First-principles data

Task: estimate the PBEsol0 result for a neutral O vacancy (VO) (next to 1 Fe and 1 Ta) in trigonal K3Ta2FeO9 (P-3m1, no. 164) (30-atom simulation cell).
Answer: computed largest energy gap near the Fermi level 2.412 eV, computed HOMO-LUMO energy gap ΔEHL 2.412 eV, net spin magnetization integrated over the cell 8 μ_B and largest local magnetic moment (spin contribution) 3.268 μ_B

Task: estimate the r2SCAN result for Tl-site In (InTl) in orthorhombic Li2Tl (Cmcm, no. 63) (substituted fraction x = 1/12).
Answer: ΔE_sub -0.22 eV

Q: What does mBEEF give for the (10-10) surface of La3RhAl3Ge2 (P-62m) (18.7 Å film) (remark: doubtful: it includes the strain energy of another functional's geometry)?
A: The surface energy per unit area is 0.89 J/m^2.

Q: What does WC give for Rh-site Ru (RuRh) in tetragonal RhCo3Al4 (P4/mmm, no. 123) (substituted fraction x = 1/4) (remark: doubtful: it includes the strain energy of another functional's geometry)?
A: The ΔE_sub is 0.69 eV.

Task: estimate the r2SCAN result for Hf4ScNb11C16 (Immm).
Answer: density of states N(E) averaged over approximately EF ± 0.4 eV 0.301 states/eV per atom

Task: estimate the HSE12 result for the (11-20) surface of Pb3Sn2Se5 (R-3m) (6.4 Å film).
Answer: ionization energy 4.38 eV

Task: estimate the r2SCAN result for Hf-site vanadium (9-fold site) in orthorhombic Hf2MoPtSi2 (Pmn21, no. 31) (substituted fraction x = 1/8) (remark: doubtful: the cells may differ in a second way, such as a distortion that only some of them made, so their differences needn't come from the stated change).
Answer: cell length a 3.727 angstrom, unit cell dimension b 6.693 angstrom, lattice constant c 7.750 angstrom and mean distance between the dopant and its 9 nearest neighbours 2.778 angstrom

Q: What does PET-OMat-S (machine-learned potential) give for tetragonal Mg2Au3Bi (P4/mmm, no. 123)?
A: The E_form is -0.41 eV per atom.

Task: estimate the r2SCAN result for a neutral Ag vacancy (VAg) (next to 9 Ag and 3 Al) in trigonal Ag2Cu5Al5 (P3m1, no. 156) (48-atom simulation cell).
Answer: density of states N(E) averaged over approximately EF ± 0.4 eV 0.306 states/eV per atom

Task: estimate the r2SCAN+rVV10 result for Ir-site Pt (PtIr) in cubic Ir3Sn7 (Im-3m, no. 229) (substituted fraction x = 1/12).
Answer: ΔE_sub 0.32 eV

Task: estimate the r2SCAN+rVV10 result for a neutral Co-on-Sn antisite in MnCo2Sn (P4/mmm) (32-atom cell, from the pure elements).
Answer: energy of formation -0.01 eV

Task: estimate the r2SCAN+D3(BJ)-ATM result for Ta-site Ru (RuTa) (6-fold site) in orthorhombic LiSrHTa2O7 (Ama2, no. 40) (dopant: Ru, 12.5%).
Answer: net spin magnetization integrated over the cell 3 μ_B

Task: estimate the HSE06 result for Ba-site Na (NaBa) (site 2 of 2) in orthorhombic BaTiO3 (C2221, no. 20) (substituted fraction x = 1/6) (remark: doubtful: it includes the strain energy of another functional's geometry).
Answer: ΔE_sub 4.81 eV

Task: estimate the HSE06 result for Y3ZnGa2 (P-3m1).
Answer: density of states N(E) averaged over approximately EF ± 0.4 eV 0.422 states/eV per atom

Q: What does PBEsol give for a tetragonal MnRh5Cu2(100) slab (I4/mmm, no. 139) (t_film = 5.6 Å)?
A: The average nearest-neighbor distance ⟨dNN⟩ is 2.562 angstrom, the slab thickness d between the centres of the outermost atoms is 3.738 angstrom and the minimum distance between any two atoms is 2.550 angstrom.

Task: estimate the r2SCAN result for a neutral Sb interstitial in In3Ga3P4Sb2 (P1) (36-atom cell).
Answer: density of states N(E) averaged over approximately EF ± 0.4 eV 0.114 states/eV per atom